Simulation summary

Compound & Symmetry & System & Functional & Remark & Result \\
\hline
TaMoS3Se & P3m1 & Cl substituting for S (site 1 of 3), 1 in 12 & PBE & - & density of states within about 0.4 eV of the Fermi energy 0.253 states/eV per atom \\
AgIn2Na3 & Fd-3m & Pb-for-In substitution, site fraction 1/8 & AM05 & - & density of states within about 0.4 eV of the Fermi energy 0.346 states/eV per atom \\
C2GeSi2Sn & P3m1 & neutral antisite C on the Ge sublattice, 24-atom simulation cell & PBE & doubtful & density of states within about 0.4 eV of the Fermi energy 0.133 states/eV per atom \\
InNTi2 MAX phase & - & Zn-for-In substitution, site fraction 1/8 & PBEsol & - & density of states within about 0.4 eV of the Fermi energy 0.490 states/eV per atom \\
GeSiW & Fmm2 & neutral Ge monovacancy (next to 2 Ge, 3 Si and 5 W), 27-atom simulation cell & LDA & - & density of states within about 0.4 eV of the Fermi energy 0.355 states/eV per atom \\
Co2Fe3Ni & P4/mmm & neutral antisite Co on the Ni sublattice, 24-atom simulation cell & WC & - & density of states within about 0.4 eV of the Fermi energy 0.993 states/eV per atom; spin polarisation of the electronic states near the Fermi level -67.19 %; net magnetic moment of the simulation cell (spin only) 50.09 Bohr magnetons; largest local magnetic moment (spin contribution) 2.735 Bohr magnetons \\
N3Nb2Ta & P-6m2 & - & PBEsol & - & density of states within about 0.4 eV of the Fermi energy 0.111 states/eV per atom \\
Pt3Si4Zr & Pm & Ge-for-Si substitution (site 3 of 4), site fraction 1/16 & r²SCAN & - & density of states within about 0.4 eV of the Fermi energy 0.420 states/eV per atom \\